DFT results

Within GGA-PBEsol, a (100)-oriented Ba2InO3Cl surface [P4/nmm] (10.5 Å film) is found to have a theoretical direct gap E_g,dir of 1.898 eV.
Within HSE, a (001)-oriented ordered PbS0.25Se0.75 surface [P21/m] (12.1 Å film) is found to have a theoretical direct gap E_g,dir of 1.576 eV.